Within DFT-r2SCAN, O6RhSr3Y [R-3c, No. 167] is found to have a convex hull distance ΔE_hull of 0.0 meV per atom, a cohesive energy per atom of 5.73 eV atom⁻¹ and a ρ of 5.85 g cm⁻³. An interstitial Cu atom (Cu_i) in palladium(II) selenide [P42/mbc, No. 135] was studied in r²SCAN with HSE06 band edges, where its (+/0) defect level above the top of the valence band equals 0.91 eV and its (+/0) defect level below the bottom of the conduction band equals 0.01 eV. Within DFT-r2SCAN, the (101) surface of CaZn2Ge2 [I4/mmm] (ending in Ca over Zn) is found to have a work function of 2.66 eV. Within DFT-r2SCAN, gadolinium titanate(110) [C2/m, No. 12] (outermost layer O, subsurface O and Gd, from the bulk band edges) is found to have an ionization potential of 7.03 eV. O on P's site in chalcopyrite ZnSiP2 [I-42d] (in the growth that favours it most) was studied in r²SCAN with HSE06 band edges, where its formation energy at the VBM for charge state +1 equals 0.97 eV, its formation energy at the VBM for charge state 0 equals 2.96 eV and its formation energy at the VBM for charge state -1 equals 4.16 eV. The (100) surface of Hf2Zr2C3 [C2/m] (ending in C over Zr) was studied in DFT-r2SCAN, where its work function equals 5.52 eV. Al4CoMn3(104) [P4/mmm, No. 123] (outermost layer Al4CoMn3, subsurface Al4CoMn3) was studied in DFT-r2SCAN, where its outward relaxation of surface Al atoms relative to the slab center equals 0.10 Å, its outward relaxation of surface Mn atoms relative to the slab center equals 0.00 Å and its outward relaxation of surface Co atoms relative to the slab center equals 0.02 Å. Substitutional Cl on the O site (Cl_O) in magnesium metaphosphate [C2/c, No. 15] (Wyckoff position 8f (0.03, 0.38, 0.4)) was studied in DFT-HSE06, where its (+/-) defect level above the top of the valence band equals 5.08 eV and its (+/-) defect level below the bottom of the conduction band equals 2.66 eV. Fe3La2 [P-3m1, No. 164] was studied in r²SCAN+rVV10, where its mean atomic volume equals 22.8 Å^3/atom. Within DFT-r2SCAN, a complex of an interstitial H atom and substitutional N on the As site (H_i–N_As) in zinc-blende gallium arsenide [F-43m, No. 216] is found to have a pairing energy ((N_As–H_i)^{•} from N_As^{×} + H_i^{•}, positive means attraction) of 1.25 eV. A Sr monovacancy (V_Sr) in O8P2SrZr [P-1, No. 2] (in the growth regime where the defect forms most readily) was studied in r²SCAN with HSE06 band edges, where its formation energy at the VBM for charge state +4 equals 4.62 eV, its formation energy at the VBM for charge state +2 equals 4.32 eV, its formation energy at the VBM for charge state 0 equals 5.09 eV, its formation energy at the VBM for charge state -1 equals 5.59 eV and its formation energy at the VBM for charge state -2 equals 7.78 eV. Within DFT-r2SCAN, ErTlZn(11-21) [P63/mmc, No. 194] (outermost layer half a layer of ZnTl, subsurface Er) is found to have a work function of 3.85 eV.